Calculated properties

Compound & Functional & Segregation free energy at grain boundaries (ΔF_seg) [eV] & Solute segregation energy at the strongest trapping site [eV] & Solute misfit volume [Å^3] \\
\hline
P-doped W at 900 K & r2SCAN & -2.430 & -2.873 & -3.850 \\
O-doped Rh at 500 K & r2SCAN & -1.173 & -1.496 & 11.909 \\
V solute in hcp Co at 850 K & r2SCAN & -0.152 & -0.135 & 2.136 \\
Al-doped Ir at 550 K & r2SCAN & -0.250 & -0.530 & -0.657 \\